DFT results

Task: estimate the r²SCAN+rVV10 result for a (0001) slab of Mg2SnI6 (R3m) (remark: may be polar).
Answer: surface energy 0.18 J m⁻²

Task: estimate the r²SCAN result for the (010) surface of Ga5Al6SbAs10 (Imm2).
Answer: surface energy 0.63 J m⁻²

Q: What does r²SCAN give for a (11-24) slab of YThCu6Be4 (P6/mmm)?
A: The surface energy is 1.72 J m⁻².

Q: What does r²SCAN give for the (001) surface of HfHg (P4/nmm)?
A: The surface energy is 0.37 J m⁻².

Task: estimate the r²SCAN result for a (2-1-12) slab of BaBi2O6 (P-31m).
Answer: surface energy 0.84 J m⁻²

Task: estimate the PBEsol result for the (114) surface of AcCuSb2 (I4/mmm).
Answer: surface energy 0.84 J m⁻²

Q: What does r²SCAN+rVV10 give for a (112) slab of TiCoGa4Al (P4/mmm) (no spin)?
A: The surface energy is 1.38 J m⁻².

Q: What does r²SCAN+U give for a (110) slab of Hg4Ti6Ta4O25 (C2)?
A: The surface energy is 0.82 J m⁻².

Task: estimate the r²SCAN result for a (001) slab of Li2PrNdTe4 (P2/m).
Answer: surface energy 0.35 J m⁻²

Task: estimate the r²SCAN result for the (011) surface of HfTa2Fe2CuInSb2 (Imm2) (no spin) (remark: may be polar).
Answer: surface energy 2.12 J m⁻²

Q: What does r²SCAN give for the (001) surface of Mn5Sc3Ti4O16 (P2/m)?
A: The surface energy is 1.21 J m⁻².

Task: estimate the r²SCAN+rVV10 result for a (010) slab of NdScNi (Pnma) (no spin).
Answer: surface energy 1.37 J m⁻²

Task: estimate the r²SCAN result for a (311) slab of C54-titanium disilicide.
Answer: surface energy 1.83 J m⁻²

Q: What does r²SCAN give for a (321) slab of HfTi3Ru4 (Im-3m)?
A: The surface energy is 2.85 J m⁻².

Task: estimate the r²SCAN result for a (110) slab of Cu2ZnGeO4 (I-42d) (remark: may be polar).
Answer: surface energy 0.95 J m⁻²

Q: What does PBEsol give for the (01-13) surface of Ti3C (P-3m1)?
A: The surface energy is 2.29 J m⁻².

Q: What does r²SCAN give for the (010) surface of SrLuCuS3 (Cmcm)?
A: The surface energy is 0.75 J m⁻².

Task: estimate the r²SCAN result for a (310) slab of CdZn2F6 (Pbcn).
Answer: surface energy 0.63 J m⁻²

Task: estimate the r²SCAN+rVV10 result for a (010) slab of YAl3N4 (Cm).
Answer: surface energy 1.40 J m⁻²

Task: estimate the r²SCAN+rVV10 result for a (10-17) slab of Sc5N4 (R-3m).
Answer: surface energy 1.72 J m⁻²

Q: What does r²SCAN+rVV10 give for a (110) slab of Ba5Ru2O9(O2) (C2/c) (remark: perhaps lowered by a distortion)?
A: The surface energy is 0.99 J m⁻².

Q: What does r²SCAN give for a (101) slab of LiGdSi2N4 (Pca2_1) (remark: may be polar)?
A: The surface energy is 1.78 J m⁻².

Q: What does r²SCAN give for a (10-3) slab of Zr2Se3S3 (Pm)?
A: The surface energy is 0.15 J m⁻².

Task: estimate the r²SCAN result for a (10-17) slab of Ti5CN4 (R-3m).
Answer: surface energy 1.95 J m⁻²

Q: What does r²SCAN give for a (001) slab of ScHfN2 (P4/nmm)?
A: The surface energy is 1.50 J m⁻².

Q: What does r²SCAN+D4 give for a (111) slab of YCuI4 (P4/nbm)?
A: The surface energy is 0.13 J m⁻².

Q: What does r²SCAN give for the (001) surface of Mg3Pt3Au2B (C2/m)?
A: The surface energy is 0.88 J m⁻².

Task: estimate the r²SCAN result for the (331) surface of Ca6Sn2O (Fm-3m) (remark: may be polar).
Answer: surface energy 0.86 J m⁻²

Q: What does r²SCAN+rVV10 give for the (101) surface of Mg3In2Sn3As8 (P-42m) (remark: may be polar)?
A: The surface energy is 0.77 J m⁻².

Q: What does r²SCAN give for a (105) slab of ScIr2Si2 (I4/mmm)?
A: The surface energy is 1.85 J m⁻².

Q: What does r²SCAN+rVV10 give for a (100) slab of K2Hf3Pd9As3P4 (Pm)?
A: The surface energy is 0.99 J m⁻².

Task: estimate the r²SCAN result for the (001) surface of Hf5Re3Hg3 (I4mm).
Answer: surface energy 0.68 J m⁻²